Computed values

MgLaCu₂Si₂ in C2/m, Ag replacing Cu (Ag_{Cu}), 1 in 8
functional: HSEsol
density of states within about 0.4 eV of the Fermi energy: 0.295 states/eV per atom

Ti₂Co₃Al in P4/mmm
functional: LDA
density of states within about 0.4 eV of the Fermi energy: 1.014 states/eV per atom
DOS spin polarization near E_F: 6.05 %
maximum spin magnetic moment on a single atom: 0.485 Bohr magnetons

La₃RhPt₂Sn₃(101̄0) slab in P6̄2m, 19.7 Å film
functional: HSE06
calculated band-gap energy: 0.0 eV

Zr₂RhNiCu₂In₂ in P4̄m2, neutral Ni vacancy (V_{Ni}), 32-atom cell
functional: HSE12s
density of states within about 0.4 eV of the Fermi energy: 0.451 states/eV per atom

Al₆P₃As₂Sb in Cm, neutral antisite As on the P sublattice (As_{P}) (site 2 of 3), 72-atom cell, from the pure elements
functional: HSE06
E_f: 0.1 eV

NbFe₂ in Fd3̄m
functional: PBEsol
density of states within about 0.4 eV of the Fermi energy: 1.338 states/eV per atom
DOS spin polarization near E_F: -4.14 %
maximum spin magnetic moment on a single atom: 1.004 Bohr magnetons

In₆AlP₇ in R3m
functional: PET-MAD-S 1.6 (machine-learned potential)
C44: 27.41 GPa
Poisson's ratio (Hill): 0.296
Vickers hardness (empirical model): 4.753 GPa

MgCd2Hg2Te5 in Cm
functional: HISS
calculated width of the largest electronic gap close to E_F: 1.469 eV
calculated energy gap between occupied and unoccupied states: 1.469 eV

LaScPd₅PtSi in Cm
functional: r²SCAN
ρ_calc: 9.839 g cm⁻³
average distance from each atom to its closest neighbor: 2.495 angstrom
lattice parameter a: 9.766 angstrom
length of lattice vector b: 5.741 angstrom
c-axis length: 6.486 angstrom
β (conventional cell): 119.3 °

AgTeO3 in P21/m, Zn substituting for Ag (6-fold site), 1 in 8
functional: r²SCAN
substitution energy: -0.7 eV

Ru₂AgCu₃(110) slab in Amm2, 4.4 Å film
functional: MS1
density of states within about 0.2 eV of the Fermi energy: 0.712 states/eV per atom

YSiO(112̄0) slab in R3̄m, 7.5 Å film
functional: r²SCAN
ionisation energy: 3.6 eV

Zr5Ge3O in P-31m, Pb substituting for Zr (8-fold site), 1 in 30
functional: PBEsol
density of states within about 0.4 eV of the Fermi energy: 0.480 states/eV per atom

ordered Cd₀.₅Zn₀.₅S₀.₃₇₅Se₀.₆₂₅ in P3m1, Te replacing Se (Te_{Se}) (site 2 of 5), 1 in 15
functional: r²SCAN
lattice parameter a: 4.095 angstrom
c-axis length: 27.18 angstrom
mean dopant-site bond length (CN = 4): 2.758 angstrom
ΔV_atom/V_atom: 0.917 %

AlPSiS in P3m1, sheet, 3 layers
functional: HSE06+D3
average distance from each atom to its closest neighbor: 2.282 angstrom
out-of-plane distance between the outermost atoms: 20.42 angstrom
average interlayer distance d: 7.975 angstrom

KCuO₂(100) slab in Cmcm, 4.5 Å film
functional: HSEsol
calculated band-gap energy: 3.0 eV

RuCo₃(112̄0) slab in P6̄m2, 7.7 Å film
functional: PBEsol
average distance from each atom to its closest neighbor: 2.390 angstrom
separation of the film's two opposite outermost atomic planes: 6.410 angstrom
shortest interatomic distance: 2.333 angstrom

Mn₃N₂ in R3̄c
functional: r2SCAN+rVV10
calculated band-gap energy: 0.0 eV

TaWN in P4/nmm
functional: HISS
calculated band-gap energy: 0.0 eV

Ca₂AuCu₃Ge₄ in P4̄m2, neutral antisite Au on the Ge sublattice (Au_{Ge}) (site 1 of 3), 30-atom cell, from the pure elements
functional: PBEsol
E_f: 0.1 eV

CsAuTeSe₂ in C2/c
functional: LDA
remark: doubtful
hole effective mass m_h* harmonically averaged over directions: 1.486 m₀

YAu₈Al₂ in C2/m
functional: PET-OMAD-S (machine-learned potential)
bulk modulus: 117 GPa

CaY₂Ag₆(101̄0) slab in P6/mmm, 21.0 Å film
functional: HSE06
remark: doubtful: it includes the strain energy of another functional's geometry
surface energy per unit area: 1.0 J/m^2

MnCoAl in P4/nmm
functional: PBEsol
transverse wave speed c_T in a polycrystalline solid: 4.202 km/s
θ_D from the mean sound velocity: 620.0 K

Y₃MnAl₃Si₂ in P6̄2m
functional: PBEsol
remark: not the ground state
lattice parameter a: 6.825 angstrom
c-axis length: 4.170 angstrom
ρ_calc: 4.529 g cm⁻³
average distance from each atom to its closest neighbor: 2.705 angstrom
shortest interatomic distance: 2.630 angstrom

Bi₂OS₂ in Ibam, Pb replacing Bi (Pb_{Bi}), 1 in 12
functional: PET-OMat-S+D3(BJ) (machine-learned potential)
substitution energy: 0.2 eV

Sr3Hf3HO8 in I4, far pair
functional: BEEF-vdW
remark: doubtful: it includes the strain energy of another functional's geometry
binding energy E_b of the defect pair (negative for attraction): -0.203 eV

K₂NaCrF₆(110) slab in Fm3̄m, 8.8 Å film
functional: PBEsol
surface energy per unit area: 0.5 J/m^2

Cu₂HgSiSeTe₃(010) slab in Cm, 12.8 Å film
functional: LDA
remark: doubtful: the cells may differ in a second way, such as a distortion that only some of them made, so their differences needn't come from the stated change
calculated band-gap energy: 0.4 eV

Hf₄BC₃ in Pm3̄m, neutral Hf self-interstitial (Hfᵢ), 32-atom cell
functional: rSCAN
density of states within about 0.4 eV of the Fermi energy: 0.152 states/eV per atom

Li₃H₃N₂ in Pm, neutral H vacancy (V_{H}) (site 1 of 2), 32-atom cell
functional: PBEsol
mean outward relaxation of the nearest neighbours around the defect: 0.025 angstrom
maximum displacement of a host atom from its unrelaxed position: 0.184 angstrom

W4MoS6Te4, Cl substituting for S (site 2 of 6) in a sheet, 1 in 18
functional: r²SCAN
substitution energy: 1.2 eV